DFT results

r²SCAN-D4//ωB97X-D3(BJ) gives the gas-phase dissociative ionization e⁻ + Rh(acac)(C2H4) → Rh(C2H4) + acac⁺ (rearranged) + 2 e⁻ (acac: acetylacetonato) (remark: not checked against measurements) a thermodynamic energy threshold E_thr at 0 K of 12.05 eV.

r²SCAN-D4//ωB97X-D3(BJ) predicts that the ionizing collision of an electron with a free SiHBrI₂ molecule producing SiHBrI + I⁺ + 2e (remark: not checked against measurements) has a thermodynamic energy threshold E_thr at 0 K of 13.28 eV.

CCSD(T)//ωB97X-D3(BJ) predicts that the gas-phase dissociative electron attachment e⁻ + TiCpH → TiH⁻ + Cp (remark: not checked against measurements) has a thermodynamic energy threshold E_thr at 0 K of 3.86 eV.

ωB97M-V//ωB97X-D3(BJ) predicts that dissociative electron capture by gaseous GeCl₂Br₂ to give GeClBr₂ + Cl⁻ (remark: not checked against measurements) has a thermodynamic energy threshold E_thr at 0 K of 0.09 eV.

r²SCAN-D4//ωB97X-D3(BJ) predicts that electron-impact cracking of Ru(C₂H₄)(CO)₃ gas to Ru(CO)₃⁺ + C₂H₄ + 2e⁻ (remark: not checked against measurements) has a thermodynamic energy threshold E_thr at 0 K of 9.30 eV.

ωB97M-V//ωB97X-D3(BJ) gives the gas-phase dissociative ionization e⁻ + SnMe2(OH)2 → SnMe2(OH)⁺ + OH + 2 e⁻ (remark: not checked against measurements) a thermodynamic energy threshold E_thr at 0 K of 10.66 eV.

CCSD(T)//ωB97X-D3(BJ) gives the gas-phase ion-pair formation e⁻ + Mg(OEt) → Mg⁺ + OEt⁻ + e⁻ (remark: not checked against measurements) a thermodynamic energy threshold E_thr at 0 K of 8.53 eV.

B2GP-PLYP-D3(BJ)//ωB97X-D3(BJ) predicts that the gas-phase dissociative electron attachment e⁻ + Ti(OtBu) → Ti⁻ + OtBu (remark: not checked against measurements; a ground state's spin is unsure; spin-contaminated) has a thermodynamic energy threshold E_thr at 0 K of 4.09 eV.

B2GP-PLYP-D3(BJ)//ωB97X-D3(BJ) predicts that the gas-phase dissociative ionization e⁻ + BCl3(OMe2) → BCl3 + Me2O⁺ + 2 e⁻ (remark: not checked against measurements) has a thermodynamic energy threshold E_thr at 0 K of 10.34 eV.

B2GP-PLYP-D3(BJ)//ωB97X-D3(BJ) gives the gas-phase dissociative electron attachment e⁻ + Ni(CO)3(PMe3) → Ni(CO)2(PMe3)⁻ + CO (remark: not checked against measurements; the double hybrid and the other functionals disagree; spin-contaminated) a thermodynamic energy threshold E_thr at 0 K of 2.69 eV.

r²SCAN-D4//ωB97X-D3(BJ) predicts that the gas-phase dissociative electron attachment e⁻ + ZnEtPh → ZnPh⁻ + C2H5 (remark: not checked against measurements) has a thermodynamic energy threshold E_thr at 0 K of 1.56 eV.

ωB97M-V//ωB97X-D3(BJ) predicts that the dissociative attachment process e + MoO₂Cl(NH₂) → O + MoOCl(NH₂)⁻ in the gas phase (remark: not checked against measurements; unsure, as CCSD(T) disagrees) has a thermodynamic energy threshold E_thr at 0 K of 4.60 eV.

r²SCAN-D4//ωB97X-D3(BJ) gives the gas-phase dissociative ionization e⁻ + Mo(CO)4(CNMe) → Mo(CO)4 + CNMe⁺ + 2 e⁻ (CNMe: methyl isocyanide) (remark: not checked against measurements) a thermodynamic energy threshold E_thr at 0 K of 12.96 eV.

ωB97M-V//ωB97X-D3(BJ) predicts that the gas-phase dissociative ionization e⁻ + MgH(OiPr) → Mg(OiPr)⁺ (rearranged) + H + 2 e⁻ (remark: not checked against measurements) has a thermodynamic energy threshold E_thr at 0 K of 10.09 eV.

r²SCAN-D4//ωB97X-D3(BJ) predicts that the gas-phase dissociative electron attachment e⁻ + GeFI → GeF + I⁻ (remark: not checked against measurements) has a thermodynamic energy threshold E_thr at 0 K of -0.04 eV.

r²SCAN-D4//ωB97X-D3(BJ) predicts that the gas-phase dissociative electron attachment e⁻ + ScEtCl2 → ScEtCl + Cl⁻ (remark: not checked against measurements) has a thermodynamic energy threshold E_thr at 0 K of 1.85 eV.

r²SCAN-D4//ωB97X-D3(BJ) predicts that the gas-phase dissociative electron attachment e⁻ + Rh(acac)(CO) → Rh(acac)⁻ + CO (acac: acetylacetonato) (remark: not checked against measurements; a ground state's spin is unsure) has a thermodynamic energy threshold E_thr at 0 K of 1.95 eV.

ωB97M-V//ωB97X-D3(BJ) predicts that the gas-phase ion-pair formation e⁻ + AlMe2(NHMe) → AlMe(NHMe)⁺ + CH3⁻ + e⁻ (remark: not checked against measurements) has a thermodynamic energy threshold E_thr at 0 K of 9.80 eV.

CCSD(T)//ωB97X-D3(BJ) gives the dipolar dissociation (DD) channel e⁻ + MoBr₄ → Br⁻ + [MoBr₃]⁺ + e⁻ (gas phase) (remark: not checked against measurements) a thermodynamic energy threshold E_thr at 0 K of 8.19 eV.

ωB97M-V//ωB97X-D3(BJ) gives electron attachment to an isolated Zr(CF₃)Cl₃ molecule with dissociation into neutral ZrCl₃ and the CF₃⁻ anion (remark: not checked against measurements) a thermodynamic energy threshold E_thr at 0 K of 0.99 eV.

PBE0-D3(BJ)//ωB97X-D3(BJ) gives the gas-phase dissociative ionization e⁻ + Fe(CO)3(NMe3) → Fe(CO)2(NMe3) + CO⁺ + 2 e⁻ (remark: not checked against measurements) a thermodynamic energy threshold E_thr at 0 K of 15.58 eV.

PBE0-D3(BJ)//ωB97X-D3(BJ) gives the gas-phase dissociative ionization e⁻ + 4-FC6H4NH2 → C6H4F (SMILES Fc1cc[c]cc1) + NH2⁺ + 2 e⁻ (parent molecule: 4-fluoroaniline) a thermodynamic energy threshold E_thr at 0 K of 15.48 eV.

B2GP-PLYP-D3(BJ)//ωB97X-D3(BJ) predicts that the ionizing collision of an electron with a free SeF₄ molecule producing SeF₃ + F⁺ + 2e (remark: not checked against measurements) has a thermodynamic energy threshold E_thr at 0 K of 21.16 eV.

r²SCAN-D4//ωB97X-D3(BJ) predicts that the ionizing collision of an electron with a free BBr₂ molecule producing BBr + Br⁺ + 2e (remark: not checked against measurements) has a thermodynamic energy threshold E_thr at 0 K of 15.04 eV.

ωB97M-V//ωB97X-D3(BJ) predicts that dissociative electron capture by gaseous TaClBr₄ to give TaClBr₃ + Br⁻ (remark: not checked against measurements) has a thermodynamic energy threshold E_thr at 0 K of -0.58 eV.

B2GP-PLYP-D3(BJ)//ωB97X-D3(BJ) gives electron-impact cracking of HfF₄(PH₃) gas to HfF₄⁺ + PH₃ + 2e⁻ (remark: not checked against measurements) a thermodynamic energy threshold E_thr at 0 K of 14.76 eV.

r²SCAN-D4//ωB97X-D3(BJ) predicts that the gas-phase dissociative ionization e⁻ + Zr(NHMe)(OMe)3 → Zr(NHMe)(OMe)2 + OCH3⁺ (rearranged) + 2 e⁻ (remark: not checked against measurements) has a thermodynamic energy threshold E_thr at 0 K of 12.03 eV.

ωB97M-V//ωB97X-D3(BJ) gives the gas-phase dissociative electron attachment e⁻ + RuCp(CO) → Ru(CO) + Cp⁻ (remark: not checked against measurements) a thermodynamic energy threshold E_thr at 0 K of 1.78 eV.

PBE0-D3(BJ)//ωB97X-D3(BJ) gives the dissociative attachment process e + SOF₄ → F + SOF₃⁻ in the gas phase (remark: not checked against measurements) a thermodynamic energy threshold E_thr at 0 K of -0.59 eV.

CCSD(T)//ωB97X-D3(BJ) gives the gas-phase dissociative electron attachment e⁻ + GaHFCl → GaFCl⁻ + H (remark: not checked against measurements) a thermodynamic energy threshold E_thr at 0 K of 0.37 eV.

r²SCAN-D4//ωB97X-D3(BJ) gives the dissociative (e,2e) ionization of gas-phase CoCl₂(NH₃) to NH₃⁺ and neutral CoCl₂ (remark: not checked against measurements) a thermodynamic energy threshold E_thr at 0 K of 11.03 eV.

PBE0-D3(BJ)//ωB97X-D3(BJ) predicts that the ionizing collision of an electron with a free POF molecule producing PF + O⁺ + 2e (remark: not checked against measurements) has a thermodynamic energy threshold E_thr at 0 K of 20.60 eV.